Mn3Pt in P6_3/mmc, No. 194 by DFT-r2SCAN => E_f 0.2 eV per atom
Fe5Ge in Cmmm, No. 65 by DFT-r2SCAN => E_f 0.0 eV per atom
KNp2Se6 in Immm, No. 71 by DFT-r2SCAN => E_f -1.4 eV per atom
AsLu2O2 in I4/mmm, No. 139 by SOGGA => E_f -2.6 eV per atom
H6RhSc in R-3m, No. 166 by DFT-PBEsol => E_f -0.3 eV per atom
CoCr6Nb2NiTa2 in P2/m, No. 10 by DFT (LDA) (remark: doubtful: it includes the strain energy of another functional's geometry) => E_f -0.1 eV per atom
NbZr3Se6Te2 in P3m1 by r2SCAN+D3(BJ) => E_f -1.2 eV per atom
PdPtV in Fmm2, No. 42 by DFT (LDA) (remark: doubtful: it includes the strain energy of another functional's geometry) => E_f -0.5 eV per atom
CoSbTi2 in P2_1/m, No. 11 by DFT-PBEsol => E_f -0.4 eV per atom
Al8P5Sb3 in Amm2, No. 38 by DFT-PBEsol => E_f -0.3 eV per atom
Ag9Zn in Pmmm, No. 47 by PET-MAD-S 1.6 (machine-learned potential) => E_f 0.0 eV per atom
CuRu2Sc8Zn in I4/mmm, No. 139 by DFT-r2SCAN (remark: doubtful: it includes the strain energy of another functional's geometry) => E_f -0.3 eV per atom
MgZnTe2 in P3m1 by PET-OMat-S (machine-learned potential) => E_f -0.7 eV per atom
MoPt2S4Se2 in P-6m2, No. 187 by rev-vdW-DF2 => E_f -0.1 eV per atom
Cd5S2SeTe2 in I4mm by DFT-r2SCAN => E_f -0.5 eV per atom
BaLi2SiS3Se in P1 by DFT-r2SCAN => E_f -1.6 eV per atom
NbWCr2 in Fm-3m by mBEEF => E_f 0.1 eV per atom
HfSTe in P2_1/m, No. 11 by DFT-r2SCAN (remark: doubtful: it includes the strain energy of another functional's geometry) => E_f -1.4 eV per atom
GaLaPd in P-6m2, No. 187 by SCAN+rVV10 => E_f -0.9 eV per atom
AlGa4Ir in I4/mcm, No. 140 by DFT-HSE06 => E_f -0.4 eV per atom
Ti2Fe2Rh2AlGa in P-4m2 by DFT-r2SCAN => E_f -0.7 eV per atom
Hf2W7 in P-3m1, No. 164 by DFT (LDA) (remark: doubtful: it includes the strain energy of another functional's geometry) => E_f 0.0 eV per atom
Ca5Hg5LiSn in Imm2, No. 44 by MACE-MPA-0 (machine-learned potential) => E_f -0.5 eV per atom
Al5RhTa in P4/mmm, No. 123 by AM05 => E_f -0.4 eV per atom